Computed values

Compound  Space group  System  Method  Remark  Substitution energy [eV]
Sn2S3Se  Ima2  substitutional Sb impurity at the Sn site (next to 5 S and 1 Se), 1 in every 8 substituted  LAK  doubtful: it includes the strain energy of another functional's geometry  1.21